Simulation summary

Within DFT-r2SCAN, monoclinic Ca$_{3}$Mg$_{2}$Al$_{4}$Si$_{4}$P$_{2}$ (C2/m, monoclinic) is found to have a bulk modulus of 64 GPa.